crystal  symmetry  functional  remark  result  measured
CuScS2  P2/m  r2SCAN  -  electronic permittivity 9.29; ionic permittivity 9.15; refractive index 3.05; birefringence 0.081; reflectance below the gap 0.256; electronic polarisability 12.7 Å³ per formula unit  -
MgZn2MoN4  I-42m  r2SCAN  -  electronic permittivity 6.45; ionic permittivity 6.50; refractive index 2.54; birefringence 0.199; reflectance below the gap 0.189; electronic polarisability 15.1 Å³ per formula unit  -
RbSr(CO3)F  P-6m2  r2SCAN  -  electronic permittivity 2.31; ionic permittivity 4.58; refractive index 1.52; birefringence 0.104; reflectance below the gap 0.043; electronic polarisability 8.44 Å³ per formula unit  -
tetragonal sodium thioantimonate  P-42_1c  HSE06  -  electronic permittivity 4.16; refractive index 2.04; birefringence 0.014; reflectance below the gap 0.117; electronic polarisability 22.9 Å³ per formula unit  -
12R-Ba4CeMn3O12  -  r²SCAN+U and HSE06  -  electronic permittivity 5.00; ionic permittivity 18.3; refractive index 2.24; birefringence 0.201; reflectance below the gap 0.146; electronic polarisability 38.3 Å³ per formula unit  -
rhombohedral Mn2AlCr3Se8  R-3m  r²SCAN and HSE06  -  electronic permittivity 8.25; ionic permittivity 2.74; refractive index 2.87; birefringence 0.067; reflectance below the gap 0.234; electronic polarisability 51.2 Å³ per formula unit  -
TaO(PO4)  Pnma  HSE06  -  electronic permittivity 3.18; refractive index 1.78; birefringence 0.071; reflectance below the gap 0.079; electronic polarisability 10.3 Å³ per formula unit  -
monoclinic MgFeGa4O8  Cm  HSE06  -  electronic permittivity 3.64; refractive index 1.91; birefringence 0.003; reflectance below the gap 0.098; electronic polarisability 16.3 Å³ per formula unit  -
tetragonal BaSr4Au2O8  I4/mmm  r2SCAN  -  electronic permittivity 4.35; ionic permittivity 8.74; refractive index 2.09; birefringence 0.181; reflectance below the gap 0.124; electronic polarisability 29.5 Å³ per formula unit  -
monoclinic As2P  C2/m  HSE06  -  electronic permittivity 9.44; refractive index 3.07; birefringence 0.711; reflectance below the gap 0.259; electronic polarisability 13.6 Å³ per formula unit  -
rhombohedral Ba2CaB6O12  R-3c  HSE06  -  electronic permittivity 2.66; refractive index 1.63; birefringence 0.119; reflectance below the gap 0.058; electronic polarisability 22.4 Å³ per formula unit  -
tetragonal Li2SrGeS4  I-42m  r2SCAN  -  electronic permittivity 4.54; ionic permittivity 4.59; refractive index 2.13; birefringence 0.010; reflectance below the gap 0.130; electronic polarisability 21.8 Å³ per formula unit  -
triclinic sodium orthosilicate (Na4SiO4)  P-1  HSE06  -  electronic permittivity 2.32; refractive index 1.52; birefringence 0.008; reflectance below the gap 0.043; electronic polarisability 8.28 Å³ per formula unit  refractive index 1.53 (at 589 nm)
rhombohedral Ag6NiF8  R-3  r²SCAN+U and HSE06  -  electronic permittivity 3.28; ionic permittivity 7.07; refractive index 1.81; birefringence 0.046; reflectance below the gap 0.083; electronic polarisability 21.0 Å³ per formula unit  -
orthorhombic BiSbSe3  -  r²SCAN and r²SCAN+rVV10  -  electronic permittivity 15.1; ionic permittivity 58.2; refractive index 3.89; birefringence 0.888; reflectance below the gap 0.349; electronic polarisability 27.6 Å³ per formula unit  -
monoclinic K3CaHP2O8  C2/m  r2SCAN  has imaginary modes  electronic permittivity 2.47; refractive index 1.57; birefringence 0.037; reflectance below the gap 0.049; electronic polarisability 16.4 Å³ per formula unit; highest polar longitudinal frequency 1536 cm-1  K3CaHP2O8 (phase not stated): refractive index 1.55 (at 589 nm, middle principal value)
Zn4SeS3  R3m  HSE06  -  electronic permittivity 5.36; refractive index 2.32; birefringence 0.006; reflectance below the gap 0.158; electronic polarisability 23.0 Å³ per formula unit  -
AgIn2F7  R-3m  HSE06  -  electronic permittivity 2.50; refractive index 1.58; birefringence 0.003; reflectance below the gap 0.051; electronic polarisability 10.6 Å³ per formula unit  -
monoclinic Bi2Te2O5(TeO3)2  P2_1/c  r2SCAN  -  electronic permittivity 5.01; ionic permittivity 21.9; refractive index 2.24; birefringence 0.078; reflectance below the gap 0.146; electronic polarisability 36.3 Å³ per formula unit  Bi2Te2O5(TeO3)2 (chekhovichite, P21): refractive index 2.65 (at 589 nm, greatest principal value)
hexagonal CsVBr3  P6_3/mmc  HSE06  -  electronic permittivity 3.30; refractive index 1.82; birefringence 0.090; reflectance below the gap 0.084; electronic polarisability 16.0 Å³ per formula unit  -
double perovskite barium magnesium tungstate  -  r2SCAN  -  electronic permittivity 4.22; ionic permittivity 16.5; refractive index 2.06; birefringence 0.000; reflectance below the gap 0.119; electronic polarisability 16.5 Å³ per formula unit  -
monoclinic AgTeO3  P2_1/m  HSE06  -  electronic permittivity 4.57; refractive index 2.14; birefringence 0.127; reflectance below the gap 0.132; electronic polarisability 8.97 Å³ per formula unit  -
trigonal ScInW2O8  P-3m1  r²SCAN+U  -  electronic permittivity 3.43; ionic permittivity 21.3; refractive index 1.85; birefringence 0.075; reflectance below the gap 0.089; electronic polarisability 23.0 Å³ per formula unit  -
rock-salt silver chloride  Fm-3m  r2SCAN  -  electronic permittivity 4.52; ionic permittivity 6.44; refractive index 2.13; birefringence 0.000; reflectance below the gap 0.130; electronic polarisability 5.50 Å³ per formula unit  electronic permittivity 4.04 (square of refractive index), refractive index 1.98 (face centered cubic, at 10000 nm)